{"formula": "the reaction CH3C(CH3)N* → CH3C(CH2)N* + H* on Mo(321)", "xc": "harmonic transition-state theory on optB88-vdW//rev-vdW-DF2", "remark": "the same calculation in rev-vdW-DF2 missed its lab check on barriers", "log10(kf/s⁻¹) at 200 °C": 10.8, "log10(kf/s⁻¹) at 300 °C": 11.1, "log10(kf/s⁻¹) at 400 °C": 11.3, "log₁₀(k_−1/s⁻¹), reverse step, per site with θ = 1 for each reacting adsorbate, T = 300 °C": 4.3}
{"formula": "the reaction CH2CHCCH* + O* → CHCHCCH* + OH* on Ru(10-15)", "xc": "harmonic transition-state theory on RPBE//rev-vdW-DF2", "base-10 logarithm of the per-site forward rate constant in s⁻¹ at 200 °C and unit coverages": -3.4, "base-10 logarithm of the per-site forward rate constant in s⁻¹ at 300 °C and unit coverages": -0.6, "base-10 logarithm of the per-site forward rate constant in s⁻¹ at 400 °C and unit coverages": 1.4, "log₁₀(k_−1/s⁻¹), reverse step, per site with θ = 1 for each reacting adsorbate, T = 300 °C": 1.4}